| Crystal | Case | Functional | Remark | Mean energy of the minority-spin Mo d level in the conduction band (above the valence band edge) [eV] | Bottom of the minority-spin Mo d level in the conduction band (above the valence band edge) [eV] | Top of the minority-spin Mo d level in the conduction band (above the valence band edge) [eV] | Filling of the minority-spin Mo d level in the conduction band [%] | Share on Mo of the minority-spin Mo d level in the conduction band [%] |
|---|---|---|---|---|---|---|---|---|
| SnO2 (tetragonal, P42/mnm) with 4.17% Mo occupancy of the Sn site (1.1×10²¹ cm⁻³) | periodic array of neutral dopants, at the undoped r2SCAN lattice, no spin-orbit coupling | TASK on r2SCAN geometries | not checked against measurements | 4.77 | 4.38 | 5.25 | 0.0 | 70 |